| formula | case | theory | remark | result |
|---|---|---|---|---|
| Zr interstitial in a-HfO$_2$ | E$_F$ = E$_{CBM}$ − E$_g$/2 | r²SCAN+rVV10 on r²SCAN geometries | not checked against measurements; a learned potential made the glass | most stable charge state 4 e |
| CHOH(ads) → COH(ads) + H(ads) on RuAl(110) with mixed Al/Ru termination | - | harmonic transition-state theory on optB88-vdW//rev-vdW-DF2 | the same calculation in rev-vdW-DF2 missed its lab check on barriers; the saddle is mainly another motion than the bond's breaking | log10 of the forward rate constant in s⁻¹ (200 °C) 9.7; log10 of the forward rate constant in s⁻¹ (300 °C) 10.4; log10 of the forward rate constant in s⁻¹ (400 °C) 10.8; log10 of the backward rate constant in s⁻¹ (300 °C, per site at unit coverages) 3.7 |
| m-ZrO$_2$ | magnesium–vacancy complex (Mg$_\text{Zr}$–V$_\text{O}$), charge +1, spin 1/2, on the O site with 3 Zr at a mean 2.09 Å, about C1 symmetry, nucleus: O with 3 Zr at 2.05 to 2.20 Å, 2.6 Å from the atom with the most spin | hybrid DFT (HSE06) | this charge is never the stable one; the sign means little, as η is near 1 | quadrupole coupling eQVzz/h of ¹⁷O -1.38 MHz; field-gradient asymmetry η 0.95 |
| 4H-SiC | substitutional mercury on the silicon site, 4H polytype, charge +1, spin 3/2, on the hexagonal site of Si, about C3v symmetry, nucleus: Si with 4 C at 1.88 to 1.89 Å, 3.36 Å from the atom with the most spin, mean of 3 alike | PBEsol on HSE06 geometries | - | net spin on the atom (in its Voronoi cell) 0.000 electrons |